[HSEsol] ordered In0.5Ga0.5S, 2D sheet (remark: doubtful: it includes the strain energy of another functional's geometry): mixing energy relative to isostructural GaS and InS sheets = 14.17 meV per atom
[SevenNet-0 (machine-learned potential)] ordered In0.75Ga0.25S, 2D sheet: mixing energy relative to isostructural GaS and InS sheets = 11.35 meV per atom